Computed values

We ran r2SCAN with HSE06 band edges on interstitial Ti in monoclinic ZrO2 [P21/c] (in the growth that favours it most, with chemical potentials relative to the elements of -0.28 eV for Ti) (remark: a lower state may be missing; not checked against measurements) and found that its energy of defect formation with the Fermi level at the gap centre is -0.67 eV.
We ran rev-vdW-DF2 with HSE06 band edges on an interstitial C atom in zinc-blende ZnTe (Δμi = 0 for all elements, relative to the elemental phases) (remark: a lower state may be missing; not checked against measurements) and found that its energy of defect formation with the Fermi level at the gap centre is 5.34 eV and its most stable charge state with the Fermi level at midgap is -1 e.